Computed values

Al2O3: α-Al2O3 with 2 N added and 1 O removed, in charge state −2, structure 80a008 | Our DFT code (PBEsol) | energy from the start -1.97 eV
Gd3Ni (space group Pnma) | DFT-r2SCAN | magnetic moment 5.9 μB/atom
orthorhombic B4DyNi (space group Pbam) | DFT-r2SCAN (remark: 4f moments left out) | magnetic moment 0.0 μB/atom
monoclinic Na8O10P2 (space group C2) | DFT-PBEsol | calculated band gap 2.8 eV
rhombohedral Ac4O9Ra3 (space group R3) | DFT-r2SCAN | density 8.15 g/cm³ | cohesive energy 5.90 eV/atom
orthorhombic AgBrHgSe (space group Pmma) | r²SCAN+rVV10 | formation energy -0.3 eV/atom
tetragonal gallium oxychloride (GaOCl) (space group P4/nmm) | HSE06+D3 | magnetic moment 0.0 μB/atom
CuAu-ordered copper aluminum diselenide (space group P-4m2) | DFT-r2SCAN | electronic permittivity by r2SCAN 6.80 [measured: CuAlSe2 (chalcopyrite, I-42d): electronic permittivity 6.3 (from refractive index squared)]
tetragonal Hf2Pb (space group I4/mmm), (103)-oriented surface | r²SCAN+rVV10 | work function 4.2 eV
orthorhombic bismuth triiodide (BiI3) (space group Cmcm) | DD-r²SCANH with spin-orbit coupling | calculated band gap 1.6 eV [measured: BiI3 (layered rhombohedral): band gap 1.67 eV (indirect)]
triclinic O12Sc4Sn3 (space group P-1) | DFT-HSE06 | calculated least direct gap 4.89 eV
GaAs:Zn ([Zn] = 10^18 cm⁻³, growth temperature 520 °C, anion share 0.5) | VASP (PBEsol) (remark: in holes, at the solubility limit) | log10 of the doping limit per cm³ 20.31